AM05 gives Y₅NiAu₄(101) surface (P4/mmm) (d_slab = 13.8 Å) (remark: doubtful: it includes the strain energy of another functional's geometry) a surface formation energy of 1.43 J m⁻².
DFT-HSE06 gives the (100) surface of Zr2PtGe2 (P4/mbm) (6.5 Å film) (remark: doubtful: it includes the strain energy of another functional's geometry) a surface formation energy of 1.68 J m⁻².
DFT-HSE06 predicts that the (100) surface of Pt5Al (C2/m) (17.2 Å film) (remark: doubtful: it includes the strain energy of another functional's geometry) has a surface formation energy of 1.65 J m⁻².
MACE-MPA-0 (machine-learned potential) gives the (010) surface of Zr3MoRu2Si3 (Amm2) (17.7 Å film) a surface formation energy of 2.32 J m⁻².
DFT-HSE06 gives AgPbAsS₃(001) surface (P2₁/c) (d_slab = 3.6 Å) a surface formation energy of 0.15 J m⁻².
HSE12s predicts that the (001) surface of Sc3BiTe2 (Immm) (18.6 Å film) (remark: doubtful: it includes the strain energy of another functional's geometry) has a surface formation energy of 0.69 J m⁻².
HSEsol predicts that CoNiCu₃Al₅(110) surface (P4mm) (d_slab = 4.1 Å) (remark: doubtful: it includes the strain energy of another functional's geometry) has a surface formation energy of 1.53 J m⁻².
EAM (force field) predicts that WPt₅Cu₄(110) surface (P4/mmm) (d_slab = 7.8 Å) has a surface formation energy of 2.38 J m⁻².
PET-MAD-S 1.6 (machine-learned potential) predicts that the (11-20) surface of Ti2SnN (R3m) (9.2 Å film) has a surface formation energy of 1.76 J m⁻².
HSEsol gives Ga₅P₂Sb₃(100) surface (Imm2) (d_slab = 8.3 Å) (remark: doubtful: it includes the strain energy of another functional's geometry) a surface formation energy of 0.64 J m⁻².
optPBE-vdW gives CaNiGa₂(001) surface (Cmcm) (d_slab = 17.2 Å) (remark: doubtful: it includes the strain energy of another functional's geometry) a surface formation energy of 1.16 J m⁻².
HSE12s predicts that the (110) surface of Ti3Cu2Ga (P4/mmm) (7.9 Å film) (remark: doubtful: it includes the strain energy of another functional's geometry) has a surface formation energy of 1.88 J m⁻².
DFT-PBEsol gives H₂MnOCl₂(100) surface (Pnma) (d_slab = 8.9 Å) a surface formation energy of 0.20 J m⁻².
DFT-PBEsol predicts that VMn₂As(110) surface (Fm3̄m) (d_slab = 8.0 Å) (remark: doubtful) has a surface formation energy of 2.22 J m⁻².
MS-B86bl predicts that W₄Mo(100) surface (I4/m) (d_slab = 10.6 Å) (remark: doubtful: it includes the strain energy of another functional's geometry) has a surface formation energy of 3.86 J m⁻².
HISS gives BaTeS₃(001) surface (Pnma) (d_slab = 5.5 Å) (remark: doubtful: it includes the strain energy of another functional's geometry) a surface formation energy of 0.26 J m⁻².
r2SCAN+D3(BJ)-ATM predicts that the (110) surface of MgSc3Pd2 (P4/mmm) (11.9 Å film) has a surface formation energy of 1.41 J m⁻².
DFT-PBEsol gives Ba₂IrO₃(010) surface (Immm) (d_slab = 8.0 Å) a surface formation energy of 0.97 J m⁻².
DFT-PBEsol gives RuRh₂Pt(100) surface (I4/mmm) (d_slab = 9.5 Å) a surface formation energy of 2.90 J m⁻².
DFT-HSE06 gives ThPt₂B₂C(100) surface (I4/mmm) (d_slab = 5.7 Å) (remark: doubtful: it includes the strain energy of another functional's geometry) a surface formation energy of 2.20 J m⁻².
DFT-PBEsol predicts that K₂NaTiOF₅(100) surface (I4mm) (d_slab = 5.9 Å) has a surface formation energy of 0.37 J m⁻².
SCAN+rVV10 predicts that Ti₆ZnAs₂(101̄0) surface (P6̄2m) (d_slab = 5.9 Å) (remark: doubtful: it includes the strain energy of another functional's geometry) has a surface formation energy of 2.25 J m⁻².
DFT-r2SCAN gives Ti₄Ru(112̄0) surface (R3̄m) (d_slab = 8.8 Å) a surface formation energy of 2.20 J m⁻².
TM predicts that Au₅Ag₂(001) surface (C2/c) (d_slab = 11.2 Å) (remark: doubtful: it includes the strain energy of another functional's geometry) has a surface formation energy of 1.43 J m⁻².